crystal & symmetry & theory & effective density of valence states at 300 K [per cm³] & distance to the next valence band of its spin [eV] & distance to the valence top of the other spin [eV] \\
\hline
K$_{2}$Pu(BO$_{3}$)$_{2}$ & R$\bar{3}$m & DFT (r2SCAN) & 1.3e+20 & 0.28 & 0.94 \\